Calculated properties

An O atom (neighbours Ga at 1.89 Å (which has 4 O), Zn at 2.00 Å (4 O), Zn at 2.04 Å (3 O), Zn at 2.11 Å (5 O); 2.8 Å from the defect) at an O vacancy (charge +2; the missing O was bonded to 1 Ga and 3 Zn; nearest metals Zn at 2.1 Å, Zn at 2.3 Å, Zn at 2.5 Å, Ga at 3.1 Å and Zn at 3.3 Å) in a-GaZnO (Ga:Zn = 1:2) (1 eV broadening, energies calibrated against the measured ZnO peak) was studied in LAK with a full core hole on r2SCAN geometries (remark: not checked against measurements; a learned potential made the glass; includes a lasting rearrangement of the glass), where its O K-edge absorption intensity at the top of peak 1 of 3 (as a cross section) equals 0.93 Mb, its X-ray absorption cross-section σ at the 2nd of 3 O K-edge peaks equals 0.88 Mb and its σ_abs at the 3rd of 3 O K-edge peaks equals 0.52 Mb.
Within RPBE ΔSCF on r2SCAN+rVV10 geometries, a C atom (bonded to O and Co, and to Co of the surface) of intact adsorbed Co2(CO)8 on bare CoSi2(111), ending in a Si-Co-Si trilayer (coverage 0.91 per nm²) (remark: its lab check passed, but had no case like this; at best metastable, as a reacted form is lower) is found to have a BE(C 1s) relative to the Fermi edge with single-line experimental calibration of 284.97 eV.
Within HSE, the In_Ga–Ca_Ga center in wurtzite gallium(III) nitride (P63mc, no. 186) (charge 0, spin 1/2, about C1 symmetry, nucleus: Ca with 4 N at 2.20 to 2.26 Å, part of the defect, 2.26 Å from the atom with the most spin) (remark: the isotropic part lacks core polarization) is found to have a smallest-magnitude principal value of the ⁴³Ca hyperfine tensor of -5.00 MHz, an intermediate-magnitude principal value of the ⁴³Ca hyperfine tensor of -5.08 MHz and a Ca-43 hyperfine principal value with the largest modulus of -26.2 MHz.
Within RPBE//rev-vdW-DF2, HCO* dissociation to CH* and O* on C54-phase TiSi2(131) with mixed Si/Ti termination (indexed with a < b < c) (remark: not checked against measurements) is found to have an energy of reaction with all species adsorbed separately of -1.39 eV.
Within DD-r2SCAN, the V_Ga–S_O center in β-gallium(III) oxide (C2/m, no. 12) (4 O around the Ga site (mean 1.84 Å) and 3 Ga around the O site (mean 1.87 Å), M = 0 μ_B for charge +1, 1 μ_B for charge 0) (remark: one charge is never the lowest (negative U); the same atoms are lower as another defect; a lower electronic state was found; it has rearranged away from the named sites; from an extrapolated curve; such barriers missed their lab check, and real ones can be far lower) is found to have a classical electron capture barrier at charge +1 from the configuration coordinate diagram of 0.44 eV and a Marcus barrier for electron capture in charge state +1 of 0.27 eV.
An ordered monolayer of the thiol C2H6S (R-SH → RS* + ½ H2, R = ethyl) on bare Ir(111) was studied in BEEF-vdW on rev-vdW-DF2 geometries (remark: not checked against measurements; a thicker slab probably binds a little more strongly; a small difference, which magnifies errors), where its differential reaction energy per molecule from 3.93 to 4.49 molecules/nm² (negative = favorable) equals -1.0 eV and its differential reaction energy per molecule from 4.49 to 5.24 molecules/nm² (negative = favorable) equals -1.1 eV.
Within HSE06 ΔSCF on r2SCAN+rVV10 geometries, an S atom (bonded to H and C, and to In of the surface; donating an H bond to O) of intact adsorbed EtSH on clean bixbyite In2O3(111) surface (areal coverage of 0.56 per square nanometer) (remark: its lab check passed, but had no case like this; at best metastable, as a reacted form is lower) is found to have a binding energy Eb of the sulfur 2p3/2 level with respect to the vacuum level of the surface without adsorbates (calibrated to one measured line) of 169.01 eV.
Within spin-polarized r2SCAN+rVV10 on geometries relaxed without spin, a ferroelectric Pca2_1 Hf0.5Zr0.5O2(001) film sandwiched between Ti-terminated TiN(111) electrodes under short-circuit conditions (8 cation planes thick, ordered alloy, rock-salt TiN strained to fit the film, abrupt single-domain model, polarization counted from cubic fluorite, with La in place of all the outermost cations and 1/2 O removed for each outermost cation at its top interface, polarized toward the top interface) (remark: the same calculation in HSE06 missed its lab check; sensitive to spin) is found to have an electron barrier Φe at the interface with negative bound polarization charge of 0.86 eV, a conduction-band offset from the electrode Fermi level (P toward the interface) of 0.98 eV, an EF − EV at the interface that the polarisation points away from of 3.74 eV and a depth of the valence-band maximum below the electrode Fermi level (P toward the interface) of 3.63 eV.
amorphous Ti36Si24C40 (melt-quenched) was studied in r2SCAN on PBEsol geometries (remark: some light atoms bonded to each other; not fully relaxed; a learned potential made the glass), where its electronic density of states at the Fermi energy equals 0.36 states/(eV atom).
Within HSE06 on r2SCAN geometries, a Zn atom (bonded to 4 O; 3.16 Å from the defect) at an O vacancy with one H 2.4 Å away (charge -1; as H on metal; the missing O was bonded to 4 Zn; the metals nearest to the vacant site are Zn at 1.6 Å, Zn at 1.6 Å, Zn at 1.8 Å, Zn at 2.3 Å and Zn at 3.2 Å) in a-GaZnO (Ga:Zn = 1:5) (remark: such values missed their lab check; a learned potential made the glass; the structure isn't a minimum in HSE06; it may ionize in a larger cell; metals trap two of the electrons, and in HSE06 such forms are almost never as stable as charge +1) is found to have a nuclear quadrupole coupling constant C_Q of ⁶⁷Zn of 17.6 MHz.
an interstitial Ir atom in sp²-bonded a-BN (ensemble mean over amorphous models, lowest-energy site in each) was studied in r²SCAN (remark: not checked against measurements; the glass is a bond-switching model; the guest binds to a flaw of the glass in some cells; an electronic state is unsure), where its (+2/+1) thermodynamic transition level above the valence band edge equals 0.11 eV.
An O atom (bonded to 1 In, 1 Ga and 1 Zn; 3.16 Å from the defect) at an O vacancy (charge +2; the missing O was bonded to 2 Ga and 2 Zn; nearest metals Ga at 2.1 Å, Zn at 2.2 Å, Zn at 2.5 Å, Ga at 2.6 Å and Ga at 3.4 Å) in amorphous In-Ga-Zn oxide (In:Ga:Zn = 1:2:1) was studied in r²SCAN (remark: such values missed their lab check; a learned potential made the glass), where its electric quadrupole coupling constant C_Q of the O-17 nucleus equals 4.22 MHz and its quadrupolar asymmetry equals 0.47.
Al(CH3)Cp adsorbed on Al-terminated D023-ZrAl3(110) was studied in rev-vdW-DF2 (remark: some starts fell apart, so it may be short-lived), where its net Bader charge of the adsorbate equals -0.44 e, its ΔΦ_ads at an area of 1.47 nm² per adsorbate equals -0.28 eV and its highest-frequency harmonic mode of the adsorbate equals 3140 cm-1.
Within GGA-PBEsol, titanium trialuminide (I4/mmm, no. 139) (D0₂₂, (001)[110] shear, other stress components relaxed) (remark: the same calculation in r2SCAN missed its lab check; in r2SCAN an instability sets in before the peak) is found to have a τ_ideal (true shear stress, first peak) of 15.9 GPa.
Pt_2 cluster on β-Si3N4(10-10) with 4.5 NH2 and 4.5 NH groups per nm² (most stable structure that is 3D or stands on the surface) was studied in r2SCAN+rVV10 (remark: may include a change of the surface itself; an atom lies within the surface), where its shortest intracluster Pt–Pt distance equals 2.34 angstrom, its minimum distance to surface N atoms equals 2.13 angstrom, its cluster net charge from Bader analysis equals -0.39 e, its Hirshfeld net spin population N↑ − N↓ of the cluster equals 0.0 Bohr magnetons and its cluster–substrate binding energy excluding the relaxation of the detached cluster (positive = bound) equals 2.78 eV.
Within GGA-PBEsol, the band of the Al-C stretch of CH3 bonded to Al and Mo (mixed with the Mo-C stretch of CH3 bonded to Al and Mo; one mode per cell) at the reacting site after the step AlHMe2 → AlMe2* + H* on pristine Mo(110) (cell area 1.1 nm²) (remark: such values missed their lab check in r2SCAN+rVV10; the product may have lower forms) is found to have a harmonic frequency of 459 cm-1.
Within HSE, Er on Cd's site in wurtzite CdS (P63mc) (remark: this method missed its lab check) is found to have a highest stable defect charge state of 1 e and a minimum stable charge q_min of 0.00 e.
monoclinic (P21/c) Hf0.75Zr0.25O2 with Ba on 3.12% of the cation sites and compensating vacancies on 1.56% of the O sites (stress-free, one quasi-random Hf23Zr8BaO63 cell) was studied in r²SCAN (remark: not checked against measurements), where its energy above the polar orthorhombic phase (Pca2_1) equals -41.4 meV per formula unit.
the transition state of the gas-phase protolysis WO(NH2)3Cl + NH3 → WO(NH2)4 + HCl (singlet path) was studied in ωB97X-D3(BJ), where its magnitude of the imaginary vibrational frequency equals 112 cm-1 and its sum of Hirshfeld charges on the atoms of the first reactant equals -0.03 e.
Within ωB97X-D3(BJ), gaseous WCl5(OSiMe3)⁺ (doublet, cation of: pentachloro(trimethylsiloxo)tungsten) (remark: the ion is at best metastable) is found to have a max. bond angle Cl-W-O of 158 °.
gaseous GeH3(CF3) (name: (trifluoromethyl)germane) was studied in G0W0@ωB97X-D3(BJ)//ωB97X-D3(BJ), where its EB of occupied level 7 (numbered from the HOMO, degenerate levels grouped) equals 20.0 eV.
Within rev-vdW-DF2//r2SCAN+rVV10, CO2 adsorbed on an α-cristobalite SiO2(101) slab carrying 4.9 F per nm² (associative (non-dissociative) adsorption at 0.61 nm⁻²) (remark: not checked against measurements) is found to have an adsorption energy E_ads (negative = exothermic) of -0.18 eV.
Within HSE, Al on C's site next to Be on C's site in C (Fd-3m) (charge +1, spin 1, about C3v symmetry, nucleus: Be with 6 C at 1.66 to 1.85 Å and 1 Al at 1.94 Å, part of the defect, 3.46 Å from the atom with the most spin) is found to have a p contribution to the site's PAW-sphere spin magnetisation of 0.015 electrons.
Within harmonic transition-state theory on r2SCAN+rVV10//rev-vdW-DF2, the reaction ScCp2Cl* → ScCpCl* + (Cp)* on Al/Sc-terminated Al3Sc(111) precovered with 10.3 Sc per nm² (2.03 nm² cell) (remark: the same calculation in rev-vdW-DF2 missed its lab check on clean surfaces' barriers; may include the slab's own magnetism; the program warned about an electronic state; DFT didn't follow the whole path; may be too fast, as any rise to the separated fragments isn't counted) is found to have a log₁₀ of the surface reaction probability per collision from the gas phase at 300 °C of 0.0.